| crystal | case | method | remark | binding energy E_b of the ruthenium 3d5/2 level with respect to the Fermi energy after calibration to one experimental line [eV] | XPS chemical shift of Ru 3d5/2 from the substrate component [eV] |
|---|---|---|---|---|---|
| bare Ru(0001) | surface Ru atom (bonded to H and 9 Ru; level with the adsorbate-free surface's top heavy atom; one of 6 alike) beside the adsorbed product of the step H2 → H* + H* (H2 dissociates at a bond to H), coverage 0.99 per nm² | PBEsol ΔSCF on r²SCAN+rVV10 geometries | the product may have lower forms | 279.69 | -0.30 |